First-principles data

## Hg2Cd3Se2S3 [Imm2]
vdW-DF3-opt2 results
remark: doubtful: it includes the strain energy of another functional's geometry
mixing energy relative to Cd3Hg2Se5 and Cd3Hg2S5 in the Imm2 structure: 8.032 meV per atom